Task: estimate the DFT (PBEsol) result for MnCdAl4O8 (F-43m, cubic).
Answer: magnetization M 0.36 μB/atom

Q: What does HSE03 give for Fe3Al4 (C2/m, monoclinic)?
A: The magnetization M is 0.92 μB/atom.

Task: estimate the DFT (r2SCAN) result for Ti6MoCo5 (0 0 1) (Immm, orthorhombic) (12.6 Å thin film) (remark: doubtful).
Answer: magnetization M 0.14 μB/atom

Task: estimate the DFT (PBEsol) result for KReCl5F (I4mm, tetragonal).
Answer: magnetization M 0.25 μB/atom

Q: What does DFT (r2SCAN) give for the (10-10) surface of GdPdAl (P-62m) (12.4 Å film)?
A: The magnetization M is 2.49 μB/atom.

Q: What does DFT (PBEsol) give for RuCoCuAl (1 1 0) (F-43m, cubic) (4.1 Å thin film)?
A: The magnetization M is 0.60 μB/atom.

Task: estimate the DFT (LDA) result for a (001) film of Fe2Pt (about 11 Å thick, with Cu for the outermost Fe).
Answer: magnetization M 1.53 μB/atom

Task: estimate the AM05 result for a slab model of the (001) surface of Ni2PtF8 (about 8 Å thick, orientation given in the ordered crystal's axes, with chlorine in place of the outermost fluorine).
Answer: magnetization M 0.36 μB/atom